Simulation summary

1. triclinic C8H24La2O20P4 in P-1, triclinic: r²SCAN+rVV10 E_form -1.34 eV/atom